First-principles data

MgRu₂Si (#63) | r²SCAN | interband ε2 (3 eV) 9.7 | interband ε2 (5 eV) 7.7
Mn3GeN (I4/mcm) | r²SCAN | interband ε2 (0.5 eV) 57 | interband ε2 (0.75 eV) 31 | interband ε2 (1 eV) 30 | interband ε2 (1.25 eV) 22 | interband ε2 (1.5 eV) 24 | interband ε2 (2 eV) 18
HfCuIn₂ (#123) | r²SCAN | interband ε2 (3 eV) 15 | interband ε2 (5 eV) 13
ordered Hf₀.₅Zr₀.₅Zn (#225) | r²SCAN | interband ε2 (3 eV) 13 | interband ε2 (5 eV) 6.9